{"compound": "insertion of CF₂ into the H₃Si–Br bond", "method": "CCSD(T) at the basis limit", "insertion barrier relative to separated reactants [kJ/mol]": 43.06, "reaction energy ΔE [kJ/mol]": -91.76}
{"compound": "the insertion of AlF into ClH2Si-F", "method": "CCSD(T) (Psi4, basis: cc-pV(T+d)Z)", "insertion barrier relative to separated reactants [kJ/mol]": 91.85}
{"compound": "the insertion of Al(SiH3) into H3Si-SiH2Cl", "method": "MP2 (Psi4, basis: jun-cc-pV(Q+d)Z)", "insertion barrier relative to separated reactants [kJ/mol]": -2.78}
{"compound": "insertion of GeH₂ into the H₃Ge–GeH₃ bond", "method": "CCSD(T) at the basis limit", "insertion barrier relative to separated reactants [kJ/mol]": 16.46, "reaction energy ΔE [kJ/mol]": -182.61}
{"compound": "insertion of GeH₂ into the H₃Si–OH bond", "method": "CCSD(T) at the basis limit", "insertion barrier relative to separated reactants [kJ/mol]": 27.13, "reaction energy ΔE [kJ/mol]": -93.03}
{"compound": "insertion of SiHCl into the FH₂Si–NH₂ bond", "method": "CCSD(T) (PySCF, basis: def2-TZVPD)", "insertion barrier relative to separated reactants [kJ/mol]": -21.41}
{"compound": "the insertion of Al(CH3) into H3C-SiH3", "method": "CCSD(T) at the basis limit", "insertion barrier relative to separated reactants [kJ/mol]": 129.60, "reaction energy ΔE [kJ/mol]": -110.22, "triplet energy of the inserting species relative to its singlet [kJ/mol]": 205.22}
{"compound": "insertion of BF into the H₃Ge–OH bond", "method": "r2SCAN (PySCF)", "insertion barrier relative to separated reactants [kJ/mol]": -4.17}
{"compound": "insertion of B(OCH₃) into the H₃Si–SnH₃ bond", "method": "ωB97M-V (PySCF)", "insertion barrier relative to separated reactants [kJ/mol]": 65.14}
{"compound": "insertion of Al(SiH₃) into the H₃Si–OCH₃ bond", "method": "CCSD(T) at the basis limit", "insertion barrier relative to separated reactants [kJ/mol]": -15.85, "reaction energy ΔE [kJ/mol]": -172.88}
{"compound": "insertion of B(OH) into the H₃Si–SnH₃ bond", "method": "CCSD(T) at the basis limit", "insertion barrier relative to separated reactants [kJ/mol]": 53.01, "reaction energy ΔE [kJ/mol]": -157.24, "triplet energy of the inserting species relative to its singlet [kJ/mol]": 299.75}
{"compound": "insertion of AlF into the H₃Si–F bond", "method": "CCSD(T) (Psi4, basis: cc-pV(T+d)Z)", "insertion barrier relative to separated reactants [kJ/mol]": 77.86}
{"compound": "insertion of Al(SH) into the H₃Si–SiH₃ bond", "method": "CCSD(T) (PySCF, basis: cc-pV(T+d)Z)", "insertion barrier relative to separated reactants [kJ/mol]": 117.78}
{"compound": "insertion of SiHBr into the H₃Si–SnH₃ bond", "method": "CCSD(T) at the basis limit", "insertion barrier relative to separated reactants [kJ/mol]": 7.17, "reaction energy ΔE [kJ/mol]": -189.29}
{"compound": "insertion of CF₂ into the H₃Si–SiH₃ bond", "method": "CCSD(T) at the basis limit", "insertion barrier relative to separated reactants [kJ/mol]": 59.85, "reaction energy ΔE [kJ/mol]": -191.73, "triplet energy of the inserting species relative to its singlet [kJ/mol]": 242.27}
{"compound": "insertion of CF₂ into the H₃Si–OCH₃ bond", "method": "CCSD(T) (Psi4, jul-cc-pV(D+d)Z)", "insertion barrier relative to separated reactants [kJ/mol]": 27.11}
{"compound": "insertion of AlBr into the H₃Si–SnH₃ bond", "method": "ωB97M-V (PySCF)", "insertion barrier relative to separated reactants [kJ/mol]": 98.14}